DFT results

harmonic transition-state theory on optB88-vdW//rev-vdW-DF2 run on the reaction Ru(acac)3* → Ru(acac)2* + acac* on Ru(0001) precovered with 3.8 NH per nm², 1.59 nm² cell, acac: acetylacetonate (remark: the same calculation in rev-vdW-DF2 missed its lab check on clean surfaces' barriers; the barrier may be too high, as the path starts above the reactants' lowest state; DFT didn't follow the whole path; may be too fast, as any rise to the separated fragments isn't counted) finished: lg(k_fwd/s⁻¹) at 200 °C = 6.3, lg(k_fwd/s⁻¹) at 300 °C = 7.4, lg(k_fwd/s⁻¹) at 400 °C = 8.1
DFT-LDA run on ZrO2:Ge (Pca2₁, Ge on 6.25% of cation sites), (111) film at 0% biaxial strain, one quasi-random Zr30Ge2O64 cell, single domain, axis 1 the long one and 3 along the polarization as counted from fluorite (remark: not checked against measurements) finished: elastic stiffness C11 = 351 GPa, elastic stiffness C22 = 378 GPa, elastic stiffness C33 = 378 GPa, elastic stiffness C23 = 135 GPa, elastic stiffness C13 = 118 GPa, elastic stiffness C12 = 143 GPa
GGA-PBEsol run on rutile TiO2/HfO2 (101) superlattice, 2 and 1 cation planes in turn, stress-free, space group P21/c (remark: not checked against measurements; the rutile cell can't hold a distortion that may lower it) finished: calculated band gap = 2.17 eV
ωB97M-V//r²SCAN+rVV10 run on Si(111) terminated with one H per outermost Si atom, etch step (*Si)2SiF2 + HF(g) + H2O(g) → (*Si)SiF3 + *SiH + H2O(g) (HF breaking the Si-Si back bond, with H2O as the proton's relay; once the site has reacted with 1 HF), 1.15 nm² cell (remark: not checked against measurements) finished: combined adsorption energy of the two reactant molecules before reaction (negative = exothermic) = -0.70 eV, ΔE (separated reactants → separated products) = -1.29 eV, reaction energy from the separated reactants to the adsorbed products, before desorption = -1.53 eV, desorption energy of the gaseous reaction product = 0.24 eV